rhombohedral Hf2 O6 Sn1 Zn1 [R3] by TM => electron band mass 1.25 m0